DFT results

crystal	symmetry	case	method	substitution energy [eV]
Pb3O4	Pbam	Cu substituting for Pb (site 2 of 2), 1 in 12	HSE	1.15
zeta-niobia	-	Y_Nb center, 1/8 substitution	GGA-PBEsol	3.04
YMn2PN	Cmcm	Lu substituting for Y, 1 in 6	GGA-PBEsol	0.17
Al5N3O3	Pmm2	S substituting for O (2-fold site), 1 in 12	r²SCAN+D3(BJ)	3.20
α-tin(II) sulfide	-	Be_Sn center, 1/16 substitution	r²SCAN	-0.51
full-Heusler MnFe2Si	-	Co_Si center, 1/8 substitution	GGA-PBEsol	2.63
Pd3Au2Cu3	Pmmm	Pt_Pd center (site 2 of 3), 1/12 substitution	r²SCAN+rVV10	0.08
BaCu2O2	I41/amd	B substituting for Cu, 1 in 12	GGA-PBEsol	-0.71